Computed values

According to DFT (r2SCAN), Pb3Cd2S3Te2 (space group R3m) has a hole effective mass (harmonic mean over directions) of 0.510 m₀.

According to hybrid DFT (HSE06), YNbIr2Sb2 (space group Pmn21) has a theoretical bandgap of 1.26 eV.

According to DFT (r2SCAN), FeCoPt5 (space group R3m, no. 160) (+1.5% uniaxial deformation along [0001]) has a magnetic moment of 0.96 μ_B/atom.

At the DFT (r2SCAN) level, CaCuBi (space group P6_3mc, no. 186) (remark: doubtful: it relaxed to a cell whose proportions differ from the given one's by over 8%) shows a N(E) within ~0.2 eV of EF of 0.069 states/eV per atom and a relative energy E_rel (reference: P63/mmc structure) of -0.14 meV per atom.

At the PET-OMat-S (machine-learned potential) level, USAs (space group P4/nmm, no. 129) shows a lowest zone-center optical phonon frequency (negative if imaginary) of 72.19 cm^-1.

At the HISS level, NiPd4In (space group Cmmm, no. 65) (under an applied pressure of 3 GPa) (remark: doubtful: it relaxed to a cell whose proportions differ from the given one's by over 8%) shows a magnetic moment of 0.17 μ_B/atom.

At the DFT (r2SCAN) level, YNbS4 (space group I41/a) shows a theoretical bandgap of 1.15 eV.

At the hybrid DFT (HSE06) level, W4Ag (space group I4/m, no. 87) shows a N(E) within ~0.2 eV of EF of 0.555 states/eV per atom, an arithmetic mean of the Voigt and Reuss shear moduli of 81.60 GPa, a modulus of elasticity (Hill average) of 222.3 GPa, a C11 of 382.6 GPa, a C12 of 177.7 GPa and a C13 of 226.8 GPa.

At the DFT (PBEsol) level, LaY2Ni4Zn2 (space group C2/m) shows a N(E) within ~0.2 eV of EF of 0.708 states/eV per atom.

At the DFT (r2SCAN) level, Mg2PbHg2Te5 (space group R3m, no. 160) shows an atomic volume of 36.9 Å³/atom.

According to PBEsol+DMFT, MnFeCoNi (space group I-4m2, no. 119) (under an applied pressure of 3 GPa) has a largest screened d-shell local moment in the paramagnetic phase of 1.851 μB, a maximum instantaneous local moment of a d shell of 2.641 μB and a QP mass enhancement of 2.968.

According to DFT (PBEsol), Mo5Ge3 (space group I4/mcm, no. 140) has a N(E) within ~0.4 eV of EF of 0.674 states/eV per atom.